Calculated properties

When VN (space group Fm-3m) (in shear on (111) along [11-2], other stresses relaxed) is calculated with RPBE (remark: the same calculation in r2SCAN missed its lab check; in r2SCAN the structure is unstable, or nearly so, even before it's strained; another distortion may set in much earlier; earlier instabilities weren't tested), the theoretical shear strength at the first true-stress peak is 42.4 GPa. We ran RPBE on gallium phosphide (GaP) (space group F4̄3m, #216) (fully relaxed (111)[112̄] shear deformation) (remark: the same calculation in r2SCAN missed its lab check; another distortion may set in much earlier) and found that its theoretical shear strength at the first true-stress peak is 7.10 GPa. We ran RPBE on an ordered substitutional alloy with Bi occupying 1/8 of the P sites in indium phosphide (InP) (space group F4̄3m, #216) (electrically neutral F4̄3m cell of In₈P₇Bi, shear loading along [112̄] on (111), fully relaxed apart from the imposed shear) (remark: not checked against measurements; earlier instabilities weren't tested) and found that its theoretical shear strength at the first true-stress peak is 3.19 GPa, its critical engineering shear strain at the stress peak is 28 % and its ideal shear strength change (τ_alloy − τ_host)/τ_host is -27.7 %.